DFT results

Within MACE-MPA-0 (machine-learned potential), InNbS4 in I-4, #82 is found to have a lowest optical phonon frequency at Γ (imaginary shown as negative) of 61.98 cm^-1.